DFT results

Ga₂Al₂Te₅Se [P1] was studied in PET-MAD-S 1.6+D3(BJ) (machine-learned potential), where its shear modulus (Hill average) equals 19.45 GPa, its Young's modulus (Hill average) equals 47.65 GPa, its highest zone-centre vibration of the computed cell equals 381.8 cm⁻¹, its energy of mixing from GaAlSe3 and GaAlTe3 in the Cc structure equals 3.624 meV/atom, its Poisson's ratio (Hill average) equals 0.225 and its longitudinal speed of sound in a polycrystal equals 3.324 km/s.
Sr2Pd3In [R-3m] was studied in MACE-MPA-0 (machine-learned potential), where its shear modulus (Hill average) equals 24.33 GPa, its Young's modulus (Hill average) equals 64.04 GPa, its elastic constant C11 equals 91.19 GPa, its elastic constant C12 equals 28.90 GPa, its elastic constant C13 equals 43.47 GPa and its elastic constant C33 equals 117.1 GPa.
Within PET-OMAD-S (machine-learned potential), Ir4Cd4AlB [C2/m] is found to have a shear modulus (Hill average) of 54.27 GPa, a Young's modulus (Hill average) of 145.8 GPa, a Poisson's ratio (Hill average) of 0.343, a longitudinal speed of sound in a polycrystal of 4.213 km/s, a transverse speed of sound in a polycrystal of 2.058 km/s and an elastic Debye temperature of 271.5 K.
Cs2MoCl5 [P4/mmm] was studied in GGA-PBEsol (remark: not the ground state), where its shear modulus (Hill average) equals 8.44 GPa, its Young's modulus (Hill average) equals 20.96 GPa, its elastic constant C11 equals 19.81 GPa, its elastic constant C12 equals 2.98 GPa, its elastic constant C13 equals 7.58 GPa and its elastic constant C33 equals 67.27 GPa.
Fe2Ni3Cu [P4/mmm] was studied in EAM (force field), where its shear modulus (Hill average) equals 60.14 GPa, its Young's modulus (Hill average) equals 157.7 GPa, its elastic constant C11 equals 258.4 GPa, its elastic constant C12 equals 41.13 GPa, its elastic constant C13 equals 120.3 GPa and its elastic constant C33 equals 173.4 GPa.
Within PET-MAD-S 1.6 (machine-learned potential), CdAlSiN₃ [P2₁] is found to have a shear modulus (Hill average) of 102.9 GPa, a Young's modulus (Hill average) of 261.8 GPa, a Poisson's ratio (Hill average) of 0.272, a longitudinal speed of sound in a polycrystal of 8.021 km/s, a transverse speed of sound in a polycrystal of 4.487 km/s and an elastic Debye temperature of 661.8 K.
Within PET-OMat-S (machine-learned potential), Ba₄Tl₃InP₄ [Cm] is found to have a shear modulus (Hill average) of 16.74 GPa, a Young's modulus (Hill average) of 42.62 GPa, a Poisson's ratio (Hill average) of 0.273, a longitudinal speed of sound in a polycrystal of 3.024 km/s, a transverse speed of sound in a polycrystal of 1.691 km/s and an elastic Debye temperature of 174.5 K.
Within PET-OMat-S (machine-learned potential), Pd₄CuGaP [P4/mmm] is found to have a shear modulus (Hill average) of 54.50 GPa, a Young's modulus (Hill average) of 146.4 GPa, an elastic constant C11 of 211.9 GPa, an elastic constant C12 of 143.7 GPa, an elastic constant C13 of 118.8 GPa and an elastic constant C33 of 219.2 GPa.
Al2GaN3 [P-3m1] was studied in GGA-PBEsol, where its shear modulus (Hill average) equals 193.3 GPa, its Young's modulus (Hill average) equals 462.2 GPa, its elastic constant C11 equals 567.6 GPa, its elastic constant C12 equals 120.0 GPa and its elastic constant C13 equals 71.43 GPa.
Within PET-MAD-S 1.6+D3(BJ) (machine-learned potential), NaAsTe₂ [R3m] is found to have a shear modulus (Hill average) of 15.75 GPa, a Young's modulus (Hill average) of 41.24 GPa, an elastic constant C11 of 61.21 GPa, an elastic constant C12 of 24.90 GPa, an elastic constant C13 of 21.52 GPa and an elastic constant C33 of 66.03 GPa.
Within EAM (force field), Pt5Ag3 [Cmmm] is found to have a shear modulus (Hill average) of 59.74 GPa, a Young's modulus (Hill average) of 164.6 GPa, a Poisson's ratio (Hill average) of 0.378, a longitudinal speed of sound in a polycrystal of 4.134 km/s, a transverse speed of sound in a polycrystal of 1.833 km/s and an elastic Debye temperature of 248.8 K.
Within PET-OMat-S (machine-learned potential), YNiB₂ [Amm2] is found to have a shear modulus (Hill average) of 58.25 GPa, a Young's modulus (Hill average) of 151.5 GPa, a Poisson's ratio (Hill average) of 0.300, a longitudinal speed of sound in a polycrystal of 6.282 km/s, a transverse speed of sound in a polycrystal of 3.357 km/s and an elastic Debye temperature of 467.8 K.
Zn₄SSeTe₂ [P3m1] was studied in Stillinger-Weber (force field), where its shear modulus (Hill average) equals 34.12 GPa, its Young's modulus (Hill average) equals 90.37 GPa, its elastic constant C11 equals 152.9 GPa, its elastic constant C12 equals 75.18 GPa, its elastic constant C13 equals 53.06 GPa and its elastic constant C33 equals 117.1 GPa.
Pd₂Mg₃ [P-3m1] was studied in MACE-MPA-0 (machine-learned potential), where its shear modulus (Hill average) equals 28.62 GPa, its Young's modulus (Hill average) equals 74.45 GPa, its elastic constant C11 equals 97.47 GPa, its elastic constant C12 equals 46.36 GPa, its elastic constant C13 equals 39.73 GPa and its elastic constant C33 equals 114.5 GPa.
CaCoRuGe2 [I-4m2] was studied in PET-OMat-S (machine-learned potential), where its shear modulus (Hill average) equals 53.92 GPa, its Young's modulus (Hill average) equals 136.7 GPa, its elastic constant C11 equals 174.6 GPa, its elastic constant C12 equals 62.23 GPa, its elastic constant C13 equals 67.10 GPa and its elastic constant C33 equals 142.2 GPa.
Ga₅P₂Sb₃ [R3m] was studied in GGA-PBEsol, where its shear modulus (Hill average) equals 36.41 GPa, its Young's modulus (Hill average) equals 90.95 GPa, its elastic constant C11 equals 113.3 GPa, its elastic constant C12 equals 35.11 GPa, its elastic constant C13 equals 29.82 GPa and its elastic constant C33 equals 127.4 GPa.
Within GGA-PBEsol, CaLaNS [R3m] is found to have a shear modulus (Hill average) of 40.25 GPa, a Young's modulus (Hill average) of 104.5 GPa, an elastic constant C11 of 136.1 GPa, an elastic constant C12 of 72.43 GPa and an elastic constant C13 of 53.14 GPa.
Within MACE-MPA-0 (machine-learned potential), Zr₂CoAl₈ [P4/mmm] is found to have a shear modulus (Hill average) of 78.93 GPa, a Young's modulus (Hill average) of 194.5 GPa, an elastic constant C11 of 211.4 GPa, an elastic constant C12 of 70.23 GPa, an elastic constant C13 of 76.38 GPa and an elastic constant C33 of 221.2 GPa.
KAlSnO₄ [I-4] was studied in SevenNet-0+D3(BJ) (machine-learned potential), where its shear modulus (Hill average) equals 14.71 GPa, its Young's modulus (Hill average) equals 38.93 GPa, its elastic constant C11 equals 75.09 GPa, its elastic constant C12 equals 27.40 GPa, its elastic constant C13 equals 29.78 GPa and its elastic constant C33 equals 34.28 GPa.
Sr₂Pd₂Ag [Immm] was studied in MACE-MPA-0 (machine-learned potential), where its shear modulus (Hill average) equals 21.46 GPa, its Young's modulus (Hill average) equals 56.08 GPa, its Poisson's ratio (Hill average) equals 0.307, its longitudinal speed of sound in a polycrystal equals 3.439 km/s, its transverse speed of sound in a polycrystal equals 1.815 km/s and its elastic Debye temperature equals 205.8 K.
Na₃AsS₄ [Pmn2₁] was studied in GGA-PBEsol, where its shear modulus (Hill average) equals 5.03 GPa, its Young's modulus (Hill average) equals 14.06 GPa, its Poisson's ratio (Hill average) equals 0.398, its longitudinal speed of sound in a polycrystal equals 3.755 km/s and its transverse speed of sound in a polycrystal equals 1.548 km/s.
RhNiSi₄ [R-3m] was studied in PET-OMat-S (machine-learned potential), where its shear modulus (Hill average) equals 29.36 GPa, its Young's modulus (Hill average) equals 82.77 GPa, its elastic constant C11 equals 190.8 GPa, its elastic constant C12 equals 121.5 GPa, its elastic constant C13 equals 140.7 GPa and its elastic constant C33 equals 188.8 GPa.
Within PET-OMat-S (machine-learned potential), SrCaZn [P4/nmm] is found to have a shear modulus (Hill average) of 6.92 GPa, a Young's modulus (Hill average) of 18.57 GPa, an elastic constant C11 of 23.53 GPa, an elastic constant C12 of 18.97 GPa, an elastic constant C13 of 15.24 GPa and an elastic constant C33 of 30.12 GPa.
Within PET-OMat-S+D3(BJ) (machine-learned potential), Ba2SCl2 [P-3m1] is found to have a shear modulus (Hill average) of 14.46 GPa, a Young's modulus (Hill average) of 38.04 GPa, an elastic constant C11 of 54.89 GPa, an elastic constant C12 of 30.60 GPa, an elastic constant C13 of 26.94 GPa and an elastic constant C33 of 38.50 GPa.